With DD-RSH-CAM, we obtain for O on Sb's site in AlSb [F-43m] a distance from the O atom to its nearest neighbour, Al (charge +1) of 1.73 Å, a displacement of the O atom from the lattice site (charge +1) of 0.93 Å, a distance from the O atom to its nearest neighbour, Al (charge -1) of 1.87 Å, a displacement of the O atom from the lattice site (charge -1) of 0.87 Å, a distance from the O atom to its nearest neighbour, Al (charge -2) of 1.84 Å and a displacement of the O atom from the lattice site (charge -2) of 0.93 Å.

Calculations on Si incorporated on the Al sublattice in alpha-aluminium oxide (charge 0, spin 1/2, about C3 symmetry, nucleus: Si with 3 O at 1.73 Å, part of the defect and with the most spin) with DD-PBE0 on HSE06 geometries (remark: this charge is never the stable one) yield a net spin on the atom (in its Voronoi cell) of 0.519 electrons.